Simulation summary

Ta2WMo2 (space group Fmm2) / HSE / theoretical electronic band gap 0.00 eV
hexagonal CuNiSr2As2 (space group P-6m2), neutral C_i center, simulation box of 24 atoms / HSE (remark: doubtful) / electronic density of states near the Fermi level (within about 0.4 eV) 0.202 states/eV per atom
InCr4CoSe8 (space group I-4m2), P substituting for Se (next to 3 Cr and 1 In), 1 in 16 / r²SCAN (remark: doubtful: it includes the strain energy of another functional's geometry) / substitution energy E_sub 0.80 eV
monoclinic FePSe (space group P2_1/c), neutral Vac_P center, simulation box of 48 atoms / r²SCAN / mean radial shift ⟨Δr⟩ of the defect's first neighbours (negative if inward) -0.146 angstrom / largest displacement of a host atom 0.506 angstrom
rhombohedral AuBa2P (space group R-3m), (11-20) facet, 9.3 Å thick film / HSE / γ_surf 0.55 J/m^2
rhombohedral CrTi3N4 (space group R-3m) / PET-OMat-S (machine-learned potential) / C44 158.1 GPa / Poisson's ratio from the Hill-averaged bulk and shear moduli 0.262 / polycrystalline P-wave velocity 8.879 km/s / transverse sound velocity v_t of the polycrystalline aggregate 5.045 km/s / Debye temperature Θ_D from the average sound velocity 791.5 K
BaSrPd2Zn2 (space group P-3m1), neutral Sr-on-Ba antisite, 24-atom cell / r²SCAN / electronic density of states near the Fermi level (within about 0.4 eV) 0.400 states/eV per atom
triclinic Ga6InP7 (space group P1) / DD-r2SCANH / theoretical largest gap near E_F 2.387 eV / theoretical energy separation between the highest filled and lowest empty states 2.387 eV
monoclinic Al4Ga12AsN13P2 (space group Pm), two solute atoms near each other / PET-MAD-S 1.6 (machine-learned potential) / pair interaction energy E_int (negative values indicate attraction) -0.874 eV
CuNiLa2O6, (11-20) surface slab, thickness ≈ 11 Å, N substituted for the outermost O / GGA-PBEsol / magnetic moment per atom 0.17 Bohr magnetons per atom
monoclinic GaIn3Se4 (space group Cm), Ge_In center (site 3 of 3), 1 of 12 replaced / PET-OMat-S (machine-learned potential) (remark: doubtful: it includes the strain energy of another functional's geometry) / substitution energy E_sub 1.17 eV
tetragonal Sc4BBi2 (space group I4/mmm), Si_Bi center, 1 of 10 replaced / N12 / electronic density of states near the Fermi level (within about 0.4 eV) 0.603 states/eV per atom